When AsCMo3 in Cmcm is calculated with rev-vdW-DF2, the electronic density of states near the Fermi level (within about 0.2 eV) is 0.751 states/eV per atom.
We ran rev-vdW-DF2 on Hf3PtSe8 in P1 (-1% biaxial strain in the (001) plane) and found that its V/N is 23.7 A^3/atom.